First-principles data

Compound & Space group & Case & Method & Remark & Result \\
\hline
MgZn$_4$Al$_6$TiO$_{16}$ & R$\bar{3}$m, No. 166 & - & HSE06 hybrid DFT & - & theoretical band gap 4.34 eV \\
Li3TeF & Pm-3m & - & r²SCAN+rVV10 & - & shear modulus 34 GPa; Young's modulus 81 GPa \\
ZnInAl$_4$As$_5$Te & Pc, No. 7 & - & r2SCAN meta-GGA & - & density 4.45 g/cm³; energy above competing phases 25 meV/atom; cohesive energy 3.46 eV/atom \\
Fe$_{11}$Si$_5$ (iron silicide) & Pm$\bar{3}$m, No. 221 & - & r2SCAN meta-GGA & the magnetic order is undecided & net magnetic moment 0.99 μB per atom \\
Nd2Ni2Sn & Immm & (013) surface, no spin & r2SCAN meta-GGA & - & surface energy 1.21 J/m² \\
Ti$_3$ZnC (titanium zinc carbide) & Pm$\bar{3}$m, No. 221 & - & r2SCAN meta-GGA & - & shear modulus 117 GPa; Young's modulus 282 GPa \\
RbAgHfSeS$_2$ & P2$_1$/m, No. 11 & - & r2SCAN meta-GGA & - & density 5.63 g/cm³; energy above competing phases -12 meV/atom; cohesive energy 4.43 eV/atom \\
Sc-Cu-Ga compound ScCu$_2$Ga & P4/mmm, No. 123 & (110) slab, slab: large & learned potential, on a structure that it relaxed and DFT didn't & - & adsorption energy of H by a learned potential, on a structure that it relaxed and DFT didn't -0.53 eV; adsorption energy of S by a learned potential, on a structure that it relaxed and DFT didn't -2.84 eV; adsorption energy of H less that of S by a learned potential, on a structure that it relaxed and DFT didn't 2.31 eV \\
La3Zn3SbAs2O3 & C2/m & - & HSE06 hybrid DFT & - & volume 20.4 Å³ per atom \\
Cd$_4$Se$_3$S (230) surface & Pmn2$_1$, No. 31 & - & r²SCAN+rVV10 & - & surface energy 0.46 J/m² \\
Hf$_4$Si$_3$As$_5$ & P$\bar{4}$2m, No. 111 & - & r2SCAN meta-GGA & - & formation energy -0.78 eV per atom \\
Li-Pt compound LiPt & P$\bar{6}$m2, No. 187 & - & r²SCAN+D4 & - & density 12.46 g/cm³; states at Fermi level 0.279 per eV per atom \\
TlIr$_3$O$_6$ (thallium iridium oxide) & Cmcm, No. 63 & - & r2SCAN meta-GGA & - & bulk modulus 67 GPa \\
Eu3FeO6 & Cmc21 & - & r²SCAN+U & - & largest atomic moment 5.96 μB; magnetisation 1.07 T; lead of parallel spins over the best other order -10 meV per magnetic atom \\
Pt-Ag-Au compound Pt$_4$Ag$_3$Au$_5$ & Cm, No. 8 & - & r2SCAN meta-GGA & - & theoretical band gap 0.00 eV \\
κ-Co$_3$AlC (111) surface & Pm$\bar{3}$m, No. 221 & - & r2SCAN meta-GGA & - & surface energy 2.39 J/m² \\